## Fe5Ni2 (C2/m)
DFT-r2SCAN results
volume: 11.6 Å3/atom

## tetragonal Ti4MnBi2 (I4/mcm, tetragonal), non-spin-polarized
DFT-r2SCAN results
volume: 19.6 Å3/atom

## Sc5Pt4Ge6 (Immm)
DFT-r2SCAN results
modulus of rigidity: 63 GPa
Young's modulus (Y): 164 GPa

## rhombohedral Y2Hf2N3 (R-3m, rhombohedral)
DFT-r2SCAN results
bulk elastic modulus: 180 GPa

## DyNi2B2C (I4/mmm), (112) surface
RPBE results
RPBE-calculated hydrogen adsorption energy ΔE_H*: -0.559 eV
CO adsorption energy (RPBE): -1.50 eV
RPBE adsorption energy of H relative to that of CO: 0.94 eV

## CdHf2N3 (Pnma)
DFT-r2SCAN results
volume: 12.2 Å3/atom

## TlNb6Se8 (P-3)
r2SCAN+rVV10 results
crystallographic density D_x: 7.53 g/cc
signed distance to the hull of all other phases (positive above): -5 meV/atom
cohesive energy per atom: 5.30 eV atom⁻¹
electronic DOS g(E_F): 0.23 per eV per atom

## tetragonal La4Mg (I4/mmm, tetragonal)
optB86b-vdW results
ΔH_f: -0.02 eV atom⁻¹